Formula  Symmetry  Case  Method  Remark  Mean atomic volume [Å³ per atom]
TiLi2O3  C2/c, #15  -2.4% biaxial strain in the (001) plane  rigid-ion Morse (force field)  -  9
TaPbS2  P63/mmc  -  PBEsol  -  21
NiCu  Pm-3m  -  PET-OMat-S (machine-learned potential)  -  11
V2BiYO8  I-4m2, #119  +3% biaxial strain in the (110) plane  CHGNet 0.3.0 (machine-learned potential)  -  15
ilmenite SnCdO3  -  +3% biaxial strain in the (11-20) plane  PET-MAD-S 1.6 (machine-learned potential)  -  13
Ni6PtCoSi8  Pm, #6  -  PET-OMat-S (machine-learned potential)  -  12
Hg2Cd2S3Se  P3m1, #156  +2% biaxial strain in the (10-10) plane  LDA  -  26
Zr3SiO8  Cmmm, #65  -  PBE  -  12
SnSiC2  P63mc, #186  P3m1 order with 50% unlike pairs  PBE  -  13
In2AlGaSb3As  Amm2  -  AM05  -  30
Gd6Cu7Zn16  I-42m  -  PBE+U  -  17
CdYTlN2  Pmm2, #25  -  AM05  -  22
Sn3SSe2  P-3m1, #164  -  LDA  -  25
Ti7HfN8  P2/m, #10  -1.5% biaxial strain in the (100) plane  GFN1-xTB (tight binding)  -  9
BiSb3Se2Te4  Imm2, #44  -  PET-MAD-S 1.6 (machine-learned potential)  -  31
SrCsI3  Pm-3m, #221  -  PBE+D3  -  52
BiSc3O6  R3, #146  +0.5% uniaxial strain along [0001]  MACE-MPA-0 (machine-learned potential)  -  13
Ta3SnS6  P63/mcm  -  PBEsol  -  21
SbVO4  I-4m2  -  SevenNet-0 (machine-learned potential)  not the ground state  13
In2AlGaO6  Cm  -  PET-OMAD-S (machine-learned potential)  -  11
Al2Ga  P-3m1, #164  -  PBEsol  -  17
ZrAl2BaO6  R32, #155  -  PBEsol  -  11
NbTaC2  P-6m2, #187  -0.75% biaxial strain in the (0001) plane  WC  -  11
TiNbSr2O6  P4/mmm, #123  at 8 GPa  SevenNet-0 (machine-learned potential)  -  12